DFT results

Compound; Symmetry; System; Method; Result; measured
Sn₂InAgSe₂S₄; I4₁/amd, #141; neutral Ag vacancy defect, Ag-rich; r²SCAN; formation energy 1.18 eV; -
indium tantalum selenide InTaSe₂; P-6m2, #187; -; r2SCAN+rVV10; ΔHf -0.74 eV atom⁻¹; -
intermetallic Li₂Rh₃Sn (10-13) surface; P-3m1, #164; -; r2SCAN+rVV10; specific surface energy 1.90 J/m2; -
Na3As; P63/m; -; HSE; calculated electronic band gap 0.00 eV; -
V₂SiTe₄; P-1, #2; -; r2SCAN+rVV10; volume per atom 24.3 Å3/atom; -
platinum sulfide PtS; P4₂/mmc, #131; -; r2SCAN+rVV10; "D_calc 10.22 g/cm³; energy above the lowest-energy combination of other phases -104 meV/atom; cohesive energy (E_coh) 5.08 eV atom⁻¹"; density 10.25 g/cm³ (tetragonal, 298 K), cohesive energy 4.83 eV per atom
intermetallic ZrGaAl₂; P4/mmm, #123; -; GGA-PBEsol; volume per atom 16.8 Å3/atom; -
La5InSe4; I4/m; (001) surface; r2SCAN+rVV10; specific surface energy 0.74 J/m2; -
lutetium scandium aluminum oxide Lu₆Sc₅AlO₁₈; Cm, #8; (130) facet; r²SCAN; specific surface energy 1.21 J/m2; -
potassium iridium boride KIr₂B₂; I4/mmm, #139; -; a learned potential, on a structure that the potential relaxed and DFT didn't; "equilibrium volume V0 from ML force field relaxation only (no DFT relaxation) 17.78 Å3/atom; MLFF formation energy E_form of the MLFF-optimised structure without DFT re-optimisation -0.173 eV atom⁻¹; ΔE_MLIP vs. competing phases (MLIP-relaxed, not DFT-relaxed) -20 meV/atom"; -
ordered Ba₀.₅Ca₀.₅Pd₂Si₂ (110) surface; C2, #5; -; r²SCAN; specific surface energy 0.94 J/m2; -
ordered In₀.₅Ga₀.₅N; Pmc2₁, #26; -; r2SCAN+rVV10; bulk modulus B 169 GPa; -